Simulation summary

Al2S3 (P61), at 2 GPa | LDA | unit-cell parameter a 6.335 Å | lattice parameter c 16.65 Å | mass per unit volume 2.585 g/cc | average nearest-neighbor distance ⟨dNN⟩ 2.232 Å [observed: Al2S3 (P61) at ambient pressure: a = 6.423, c = 17.83 Å (single crystal, X-ray diffraction), density 2.32 g/cm³ (single crystal)]
monoclinic Al2Ga2EuO7 (C2/c) | PBE+U | largest local spin magnetic moment μ_spin 6.730 μ_B